First-principles data

| Formula | Symmetry | System | Functional | Density of states within about 0.4 eV of the Fermi level [states/eV per atom] |
|---|---|---|---|---|
| Hf1 Si8 Ti1 Zr2 | Cm, #8 | neutral Zr vacancy (site 2 of 2), cell size N<sub>atoms</sub> = 36 | LDA | 0.247 |